1T-VTe₂ (space group P-3m1, #164), 2D slab, 2 layers by PBE+D3(BJ) => mean nearest-neighbour distance 2.674 angstrom, z_max − z_min of the atomic positions 9.974 angstrom, average spacing between adjacent layers 6.488 angstrom
matlockite-type BaFCl (space group P4/nmm, #129), (100) surface plane, 4.4 Å film by PBE => mean nearest-neighbour distance 2.723 angstrom, extent of the slab's atomic coordinates along the surface normal 3.044 angstrom, shortest nearest-neighbor distance 2.563 angstrom
B1 F4 In1 Te1 (space group F-43m, #216), (110) surface plane, 10.9 Å film by PBE (remark: doubtful: the cells may differ in a second way, such as a distortion that only some of them made, so their differences needn't come from the stated change) => mean nearest-neighbour distance 1.769 angstrom, extent of the slab's atomic coordinates along the surface normal 13.98 angstrom, shortest nearest-neighbor distance 1.350 angstrom
C3 Nb1 Ta1 Ti1 (space group I4mm, #107), (110) surface plane, 8.9 Å film by PBE => mean nearest-neighbour distance 2.120 angstrom, extent of the slab's atomic coordinates along the surface normal 6.754 angstrom, shortest nearest-neighbor distance 2.047 angstrom
Cu1 In1 S1 Se1 (space group P3m1, #156), (11-20) surface plane, 4.0 Å film by PBE => mean nearest-neighbour distance 2.350 angstrom, extent of the slab's atomic coordinates along the surface normal 2.707 angstrom, shortest nearest-neighbor distance 2.289 angstrom
C3 Nb1 Ta2 (space group P-3m1, #164), (10-10) surface plane, 10.9 Å film by PBEsol => mean nearest-neighbour distance 2.114 angstrom, extent of the slab's atomic coordinates along the surface normal 9.676 angstrom, shortest nearest-neighbor distance 2.014 angstrom
Hf1 Pt1 Si2 (space group Pmn2₁, #31), (010) surface plane, 22.8 Å film by PBEsol => mean nearest-neighbour distance 2.536 angstrom, extent of the slab's atomic coordinates along the surface normal 21.59 angstrom, shortest nearest-neighbor distance 2.358 angstrom
fluorite CdF2 (space group Fm-3m), (110) surface, 5.8 Å film by PBE => mean nearest-neighbour distance 2.325 angstrom, extent of the slab's atomic coordinates along the surface normal 3.922 angstrom, shortest nearest-neighbor distance 2.305 angstrom
C1 Hf1 N1 Nb1 (space group P3m1, #156), (11-20) surface plane, 4.6 Å film by PBEsol => mean nearest-neighbour distance 2.058 angstrom, extent of the slab's atomic coordinates along the surface normal 3.031 angstrom, shortest nearest-neighbor distance 1.998 angstrom
1T-TiTe₂ (space group P-3m1, #164), 2D slab, 2 layers by PBE+D3(BJ) => mean nearest-neighbour distance 2.749 angstrom, z_max − z_min of the atomic positions 9.975 angstrom, average spacing between adjacent layers 6.455 angstrom
ferroelectric LiTaO₃, (11-20) surface plane, 10.3 Å film by PBEsol => mean nearest-neighbour distance 1.896 angstrom, extent of the slab's atomic coordinates along the surface normal 9.689 angstrom, shortest nearest-neighbor distance 1.795 angstrom
Al1 B1 Ga1 Sb3 (space group P3m1, #156), (11-20) surface plane, 4.1 Å film by PBEsol => mean nearest-neighbour distance 2.407 angstrom, extent of the slab's atomic coordinates along the surface normal 2.958 angstrom, shortest nearest-neighbor distance 2.184 angstrom